Simulation summary

Task: estimate the DFT (LDA) result for trigonal BaSi2(11-20) surface (slab thickness = 8.1 Å).
Answer: E_vac − EF 3.5 eV

Q: What does MACE-MPA-0 (machine-learned potential) give for In substituting for Cd (next to 1 S and 3 Se) in CdZnSSe (space group P3m1) (1 in 8)?
A: The ΔE_sub is 0.2 eV.

Task: estimate the DFT-PBEsol result for NiRuSi2(100) surface (space group No. 4) (slab thickness = 4.6 Å).
Answer: mean distance to the closest neighbouring atom 2.310 Å, separation of the film's two opposite outermost atomic planes 3.334 Å and minimum distance between any two atoms 2.303 Å

Task: estimate the PBE+D3(BJ) result for V_Ga[0] (site 2 of 7) in Ga7InSe8 (space group No. 1) (32-atom simulation cell).
Answer: calculated max. energy gap near EF 0.396 eV and calculated E_LUMO − E_HOMO 0.000 eV

Q: What does DFT-PBEsol give for I_Br in matlockite-type PbFBr (site fraction 1/8)?
A: The ΔE_sub is 0.5 eV.

Task: estimate the r2SCAN+rVV10 result for As2O3 (space group No. 43) (remark: doubtful: it includes the strain energy of another functional's geometry).
Answer: formation enthalpy -1.3 eV per atom
Measurements on As2O3 (phase not stated) find a formation enthalpy of -157 kcal/mol (298 K).

Task: estimate the HSE06@PBE result for SnMgSSe (space group No. 160).
Answer: calculated bandgap 0.7 eV

Task: estimate the DFT (LDA) result for V_Ni[0] (next to 8 Ni and 4 Pt) in Ni6PtFe (space group No. 123) (32-atom supercell, referenced to the pure elements) (remark: doubtful: it includes the strain energy of another functional's geometry).
Answer: defect formation energy 1.9 eV

Q: What does DFT-PBE give for Pd2GdP2(100) surface (space group No. 139) (slab thickness = 6.2 Å) (remark: doubtful)?
A: The electronic density of states near the Fermi level (within about 0.2 eV) is 0.747 states/eV per atom and the DOS spin polarization near EF is -28.75 %.

Q: What does RPBE give for V_N[0] (site 3 of 6) in Al3Ga2ScN6 (space group No. 8) (36-atom simulation cell)?
A: The total spin moment per cell is 1 μB and the largest on-site spin moment is 0.310 μB.

Q: What does DFT (LDA) give for AlGa3N2AsP (space group No. 8) (remark: doubtful)?
A: The electronic density of states near the Fermi level (within about 0.4 eV) is 0.088 states/eV per atom.

Task: estimate the DFT-PBE result for D03 AlFe3(110) surface (slab thickness = 6.1 Å).
Answer: mean distance to the closest neighbouring atom 2.465 Å, separation of the film's two opposite outermost atomic planes 4.272 Å and minimum distance between any two atoms 2.420 Å

Task: estimate the DFT-PBEsol result for V_W[0] in RuWO4 (space group No. 113) (24-atom simulation cell).
Answer: average nearest-neighbor outward relaxation at the defect site 0.208 Å and largest atomic shift in the host crystal 0.322 Å

Task: estimate the DFT (LDA) result for the (110) surface of NbCoPb (space group F-43m) (8.5 Å film) (remark: doubtful: it includes the strain energy of another functional's geometry).
Answer: specific surface energy 2.1 J m⁻²

Task: estimate the DFT-PBEsol result for a (110) film of LaSe (about 8 Å thick, with Lu for the outermost La).
Answer: electronic density of states near the Fermi level (within about 0.2 eV) 0.659 states/eV per atom

Q: What does PW91 give for Hf_Y (site 1 of 2) in NbTaY2O8 (space group No. 5) (site fraction 1/4)?
A: The total spin moment per cell is 1 μB and the largest on-site spin moment is 0.635 μB.

Task: estimate the DFT-PBE result for Si substituting for Sb in Ga3PAsSb (space group P3m1) (1 in 4) (remark: doubtful: it includes the strain energy of another functional's geometry).
Answer: ΔE_sub 0.4 eV

Task: estimate the rVV10 result for Si2GeN4 (space group No. 11) (remark: doubtful: it includes the strain energy of another functional's geometry).
Answer: formation enthalpy -0.7 eV per atom

Q: What does WC give for CsCl-type ZnTi(110) surface (slab thickness = 8.8 Å)?
A: The E_vac − EF is 4.6 eV.

Task: estimate the PBE+D3(BJ) result for a sheet of CuSnO2 (space group P4mm) (1 layer) (remark: doubtful).
Answer: electronic density of states near the Fermi level (within about 0.2 eV) 0.259 states/eV per atom

Q: What does DFT-r2SCAN give for Al substituting for Cd in CdB4Sn (space group Pmmm) (1 in 4)?
A: The electronic density of states near the Fermi level (within about 0.4 eV) is 0.253 states/eV per atom.

Q: What does HSEsol give for Ge_Si (site 4 of 4) in SnSi4C5 (space group No. 160) (site fraction 1/16)?
A: The calculated max. energy gap near EF is 1.877 eV and the calculated E_LUMO − E_HOMO is 1.877 eV.

Task: estimate the DFT-PBEsol result for In substituting for Si in beta-Si3N4 (space group P63/m) (1 in 12).
Answer: ΔE_sub 5.9 eV

Q: What does MACE-MPA-0 (machine-learned potential) give for Al_As in Mn2SrAs2 (space group No. 164) (site fraction 1/12) (remark: not the ground state)?
A: The ΔE_sub is 2.2 eV.